Simulation summary

tetragonal GaInZnSe₄ (I4̄, no. 82)
functional: the try's gap plus its shift to 300 K, by r2SCAN's harmonic phonons, and in part a learned potential's expansion of a structure that it relaxed and DFT didn't
Eg (300 K, r2SCAN phonons): 1.28 eV